{"compound": "Mg2Ni5B4", "space_group": "Fmmm", "method": "DFT-r2SCAN", "mass per unit volume [g/cm^3]": 5.58, "energy above the convex hull of competing phases [meV atom⁻¹]": 140, "atomization energy per atom [eV/atom]": 4.91, "density of states at the Fermi level [per eV per atom]": 0.34, "experiment": "B2MgNi2.5 (alloy, P6222): density 5.34 g/cm³ (measured density)"}
{"compound": "BaNiO2", "space_group": "Cmcm", "method": "r2SCAN+rVV10", "mass per unit volume [g/cm^3]": 6.14, "energy above the convex hull of competing phases [meV atom⁻¹]": -68, "atomization energy per atom [eV/atom]": 5.32}